First-principles data

HfO2 in Pca21, interstitial O next to interstitial O, charge +1, spin 1/2, about C1 symmetry, nucleus: O with 3 Hf at 2.06 to 2.18 Å, 3.36 Å from the atom with the most spin by r2SCAN on HSE06 geometries (remark: this charge is never the stable one; the electron may be partly the host's own) → quadrupole coupling eQVzz/h of ¹⁷O 1.56 MHz, net spin on the atom (in its Voronoi cell) 0.023 electrons
m-zirconium dioxide, F_{O}-Ti_{Zr} pair, charge -1, spin 1, on the O site with 3 Zr at a mean 2.09 Å, about C1 symmetry, nucleus: O with 3 Zr at 2.11 to 2.22 Å and 1 Ti at 2.18 Å, 2.18 Å from the atom with the most spin by r2SCAN on HSE06 geometries → quadrupole coupling eQVzz/h of ¹⁷O 0.48 MHz, net spin on the atom (in its Voronoi cell) 0.044 electrons
α-aluminum oxide in R3̄c, no. 167, Zn_{Al}-Zn_{Al} pair, charge +1, spin 3/2, about C1 symmetry, nucleus: O with 3 Al at 1.85 to 1.97 Å and 1 Zn at 2.07 Å, 2.69 Å from the atom with the most spin by r2SCAN on HSE06 geometries (remark: the ground state is unsure) → quadrupole coupling eQVzz/h of ¹⁷O -3.44 MHz, net spin on the atom (in its Voronoi cell) 0.194 electrons